## CaO8V3 (P2_1/m)
a learned potential, on a structure that the potential relaxed and DFT didn't results
mean atomic volume of the structure optimised with a machine-learned potential and not with DFT: 12.47 Å³/atom
ΔE_f with both energy and relaxation from an ML potential instead of DFT: -2.639 eV atom⁻¹
machine-learned force field energy above the hull of competing phases (MLFF-optimised geometry, not optimised by DFT): 22 meV per atom